| Formula | Space group | Theory | Result |
|---|---|---|---|
| Cs3NdAs2O6 | P-3m1, No. 164 | r²SCAN | basal-plane hole effective mass 1.2 m0; c-axis hole mass mh,c 2.5 m0 |
| AgPN2 | I-42d | r²SCAN | basal-plane hole effective mass 1.6 m0; c-axis hole mass mh,c 1.6 m0 |
| Na2NiCoF8 | Cmmm, No. 65 | r2SCAN+U | c-axis hole mass mh,c 4.1 m0 |
| KTlS3 | Cmc2_1, No. 36 | r2SCAN+rVV10 | hole effective mass along b 0.64 m0; a-axis hole effective mass 1.1 m0; c-axis hole mass mh,c 2.4 m0 |